Calculations on an In atom (bonded to 5 O; to 6 O without the defect; 2.41 Å from the defect) at an O vacancy (charge 0; the missing O was bonded to 1 In, 1 Ga and 1 Zn; nearest metals Ga at 1.7 Å, Zn at 1.8 Å, In at 2.4 Å, Zn at 3.2 Å and In at 3.4 Å) in am-InGaZnO4 with r2SCAN (remark: not checked against measurements; a learned potential made the glass; with the core hole its sign may differ) yield an initial-state In 1s binding-energy shift (relative to its element's mean in the defect-free film) of 0.22 eV and an initial-state In 1s binding-energy shift (relative to the same atom without the defect) of 0.57 eV.